First-principles data

According to rev-vdW-DF2, the reaction Ru(CH3C(CH2)CH3)F4* → RuF4* + CH3C(CH2)CH3* on Al-terminated RuAl(100) (remark: this method missed its lab check; only an estimate, as no saddle converged) has a forward activation barrier from the adsorbed reactant of 0.90 eV. According to rev-vdW-DF2, the dissociation of adsorbed SiF into adsorbed F and Si on Mo(110) (remark: this method missed its lab check) has a forward activation barrier from the adsorbed reactant of 1.04 eV. At the r2SCAN with HSE06 band edges + a hydrogenic model with r2SCAN's band mass level, interstitial Mg in zinc-blende AlP (F-43m) (remark: a lower state may be missing) shows an E(+2/+1) - E_VBM of 2.08 eV, an E_CBM - E(+2/+1) of 0.20 eV, an E(+1/0) - E_VBM of 2.23 eV and a donor ionization energy (+1/0) of 0.05 eV. At the rev-vdW-DF2 level, loss of N(CH3)3 from surface-bound AlH(N(CH3)3), giving AlH* + N(CH3)3*, on Al/Ni-terminated NiAl(110) (remark: this method missed its lab check) shows a forward activation barrier from the adsorbed reactant of 0.64 eV. At the HSE06 (relaxed in HSE06) + transition-state theory with r2SCAN prefactors level, H at an interstitial site in amorphous Ga-Zn oxide (Ga:Zn = 2:1 at. ratio) (168-atom sample no. 1) (remark: a learned potential made the glass; the activation energy is too high, to judge by measurements) shows a log10 D (cm²/s) at 100 °C, q = +1 of -16.6, a log10 D (cm²/s) at 200 °C, q = +1 of -13.3, a log10 D (cm²/s) at 300 °C, q = +1 of -11.2 and a log10 D (cm²/s) at 400 °C, q = +1 of -9.7. According to r2SCAN, an extra Sb atom in organosilicate glass (SiCOH) whose bridges are one-quarter CH2 (charge +3, mean over cells' lowest sites) (remark: this method missed its lab check; the glass is a bond-switching model) has a separation of the antimony atom from its closest neighbor of 2.12 angstrom. At the optB88-vdW//rev-vdW-DF2 level, the step in which adsorbed Rh(CH2CHCHCH2) and adsorbed O react to give adsorbed Rh(CH2CHCCH2) and adsorbed OH on Rh(211) (remark: the same calculation in rev-vdW-DF2 missed its lab check) shows a reaction barrier referenced to the separately adsorbed reactants of 1.73 eV. At the r2SCAN + a Boltzmann size-effect model level, LiPd (P-6m2) ((10-11) top surface, current along [-12-10], single crystal with fully diffuse surfaces) (remark: not checked against measurements; its bulk resistivity comes from a calculation that missed its lab check) shows a square-wire resistivity at 295 K and 5 nm linewidth of 10.3 μΩ-cm, a square-wire resistivity at 295 K and 10 nm linewidth of 6.56 μΩ-cm and a square-wire resistivity at 295 K and 20 nm linewidth of 4.60 μΩ-cm. At the DD-PBE0 level, nitrogen substituting for oxygen in amorphous indium zinc oxide with In:Zn = 5:1 (at an O site originally bonded to In at 2.06 Å, In at 2.13 Å, In at 2.24 Å) (remark: a learned potential made the glass; not checked against measurements, and a related check on crystals missed; a single hole may be bound too weakly; one site in one model; includes a lasting rearrangement of the glass) shows a donor ionization energy (+1/0) of 0.06 eV and an E(+1/0) - E_VBM of 2.46 eV. At the r2SCAN on r2SCAN+rVV10 geometries level, intact adsorbed MgCp2 on clean Cu(111) surface (coverage 1.14 per nm²) (remark: partly dissociated, with a bond stretched by over 18%; at best metastable, as a reacted form is lower) shows a work function after adsorption of 4.15 eV. According to ωB97M-V//r2SCAN+rVV10, the reaction Al* + 3 F* + Zn(C2H5)2(g) → Al vacancy + AlF2(C2H5)(g) + ZnF(C2H5)(g) at a top Al atom (originally bonded to 5 F) on AlF3 (amorphous) (1.39 nm² cell) (remark: r2SCAN+rVV10 missed its lab check on which materials etch; one site of one small amorphous model) has an overall reaction energy per removed atom of 4.73 eV. At the r2SCAN level, the Al_Ga-Si_Ga complex in InGaZnO4 (#10) (Ga and Zn ordered in rows, charge +1, atom: O with 1 Si at 1.63 Å and 2 Zn at 2.02 to 2.03 Å, 1.6 Å from the defect) shows a QTAIM atomic charge of O in the ground state of -1.52 e and a defect-induced change in the Bader charge on oxygen of -0.22 e.